DFT results

Li18Si3Ge5 [P3m1] by PW91 => enthalpy of formation -0.34 eV per atom
Hf1 S4 Sn1 [C2/m] by MACE-MPA-0 (machine-learned potential) (remark: doubtful: it includes the strain energy of another functional's geometry) => enthalpy of formation -0.93 eV per atom